(101)-oriented tetragonal Cu₂GaAlS₄ surface in I-4, no. 82, S-terminated, with Ga, S and Al beneath, from the bulk band edges / r2SCAN / E_vac − E_CBM: 3.82 eV